First-principles data

When the (0001) surface of Ca3Cu2Pb2As4 (space group P-3m1) is calculated with DFT-r2SCAN, the ionisation energy is 2.89 eV.
We ran DFT-r2SCAN on the (10-2) surface of LaSb3O9 (space group P21/m) and found that its ionisation energy is 6.92 eV.
We ran r2SCAN+rVV10 on ordered CaSe0.5S0.5 (10-14) (space group R-3m) and found that its ionisation energy is 4.96 eV.
When SnTiO4 (100) (space group I41md) is calculated with DFT-r2SCAN, the ionisation energy is 7.91 eV.
We ran r2SCAN+rVV10 on Y4Ba3O9 (01-12) (space group R32) and found that its ionisation energy is 4.20 eV.
We ran DFT-r2SCAN on 2H-copper scandium oxide (10-10) (space group P63/mmc) and found that its ionisation energy is 4.91 eV.
When CdSiN2 (110) (space group I-42d) is calculated with r2SCAN+rVV10, the ionisation energy is 5.78 eV.
When K3Ta3O12B2 (0001) (space group P-62m) is calculated with DFT-r2SCAN, the ionisation energy is 5.55 eV.
When Zr2Ca3O7 (100) (space group Cmc21) is calculated with DFT-r2SCAN, the ionisation energy is 4.93 eV.
We ran r2SCAN+U+rVV10 on hexagonal GST124 (0001) (space group R-3m) and found that its ionisation energy is 5.05 eV.
We ran r2SCAN+rVV10 on the (130) surface of KCuSc2Se4 (space group Cmcm) and found that its ionisation energy is 4.67 eV.
When the (0001) surface of SeF6 (space group R-3) is calculated with r2SCAN+rVV10, the ionisation energy is 10.95 eV.
We ran r2SCAN+rVV10 on the (001) surface of AgIn2AsTe2 (space group I-4m2) and found that its ionisation energy is 5.00 eV.
We ran DFT-r2SCAN on the (110) surface of In2SnTe (space group I-42d) and found that its ionisation energy is 4.65 eV.
We ran DFT-r2SCAN on CoNd2BaO5 (013) (space group Immm) (remark: 4f levels left out) and found that its ionisation energy is 3.26 eV.
We ran DFT-r2SCAN on the (100) surface of InAlN2 (space group Pna21) and found that its ionisation energy is 5.38 eV.
We ran r2SCAN+rVV10 on BaLi2As (011) (space group Pmmn) and found that its ionisation energy is 2.33 eV.
When LaGeSe3 (10-2) (space group P21/c) is calculated with r2SCAN+rVV10, the ionisation energy is 5.33 eV.
We ran DFT-r2SCAN on the (10-11) surface of black dioptase (CuSiO3) (space group R-3) and found that its ionisation energy is 6.56 eV.
When YLi3N2 (111) (space group Ia-3) is calculated with DFT-r2SCAN, the ionisation energy is 2.43 eV.
When B-tantalum pentoxide (111) is calculated with DFT-r2SCAN, the ionisation energy is 7.63 eV.
When the (100) surface of Rb2CO3 (space group P21/c) is calculated with r2SCAN+rVV10, the ionisation energy is 3.99 eV.
We ran DFT-r2SCAN on the (121) surface plane of lanthanum chromite (LaCrO3) (space group Pnma) and found that its ionisation energy is 4.86 eV.
We ran r2SCAN+U on VGaMgO4 (110) (space group P4122) and found that its ionisation energy is 4.99 eV.